First-principles data

Within r2SCAN with HSE06 band edges, Ge on Zr's site in PbZrO3 (Pbam) (remark: the carriers may be the host's own; a charge may not be stable; a further charge may be stable) is found to have a most positive stable charge state of 4 e.